Simulation summary

K4GeCS6 [P-62m] by PET-MAD-S 1.6 (machine-learned potential) (remark: without LO-TO splitting) → highest Γ-point phonon frequency 903 1/cm
Sb2Se2Te [R-3m], +3% isotropic strain within the (0001) plane by LDA (remark: without LO-TO splitting) → highest Γ-point phonon frequency 184 1/cm
LiSbS2 [R-3m] by PET-OMAD-S (machine-learned potential) (remark: without LO-TO splitting) → highest Γ-point phonon frequency 287 1/cm
BiTi [Fm-3m], keeping the ScBi lattice by MACE-MPA-0 (machine-learned potential) (remark: without LO-TO splitting) → highest Γ-point phonon frequency 142 1/cm